Relaxed structures from a DFT study of the gas-phase protolysis Ru(CH3O)F4 + CH3OH → Ru(CH3O)2F3 + HF

They can include metastable forms and fragments. Learned potentials proposed many of the starting structures.

A free molecule (2 C, 3 F, 6 H, 2 O and 1 Ru atoms, doublet), relaxed in ωB97X-D3(BJ):
14
pbc="F F F"
Ru -0.054 0.109 -0.969
C -2.294 0.177 0.747
H -2.994 -0.098 -0.052
H -1.971 -0.728 1.278
H -2.761 0.889 1.443
O -1.158 0.875 0.206
C 2.359 -0.31 0.432
H 2.891 -1.152 0.897
H 2.97 0.144 -0.359
H 2.108 0.452 1.182
O 1.162 -0.884 -0.121
F -0.153 0.309 -2.752
F -1.161 -1.433 -1.078
F 1.054 1.649 -0.855

A free molecule (2 C, 3 F, 6 H, 2 O and 1 Ru atoms, quartet), relaxed in ωB97X-D3(BJ):
14
pbc="F F F"
Ru -0.014 -0.616 -0.974
C -2.052 0.726 0.376
H -1.678 1.675 -0.036
H -2.84 0.318 -0.273
H -2.432 0.877 1.397
O -0.976 -0.211 0.511
C 2.256 -0.213 0.752
H 3.129 -0.759 1.138
H 2.581 0.665 0.171
H 1.625 0.127 1.592
O 1.512 -1.102 -0.062
F -1.348 -0.198 -2.219
F -0.401 -2.406 -1.192
F 0.639 1.118 -1.182

The reactants' complex (2 C, 4 F, 7 H, 2 O and 1 Ru atoms, quartet), relaxed in ωB97X-D3(BJ):
16
pbc="F F F"
Ru -0.089 -0.449 0.204
C 2.043 -2.094 -0.637
H 1.448 -2.492 -1.475
H 2.614 -1.214 -0.975
H 2.721 -2.864 -0.242
O 1.18 -1.719 0.43
F -1.493 -1.421 0.946
F 1.094 0.748 -0.588
F 0.206 0.334 1.86
F -0.528 -1.078 -1.482
C -1.352 2.391 0.344
H -0.452 2.7 -0.2
H -2.209 3.011 0.047
H -1.171 2.445 1.427
O -1.612 1.024 -0.053
H -2.4 0.678 0.393
